Calculated properties

HSE run on wurtzite GaN in P63mc, Mn on Ga's site, charge -1, spin 5/2, about C3v symmetry, nucleus: Ga with 4 N at 1.90 to 1.96 Å, 3.19 Å from the atom with the most spin, mean of 6 alike finished: ⁶⁹Ga nuclear quadrupole coupling eQV_zz/h = -13.0 MHz, electric field gradient asymmetry parameter = 0.25, Voronoi spin population of the atom = 0.010 electrons, s contribution to the site's PAW-sphere spin magnetisation = 0.002 electrons, PAW-sphere p spin population of the atom = 0.003 electrons, integrated d spin density inside the atomic PAW sphere = 0.003 electrons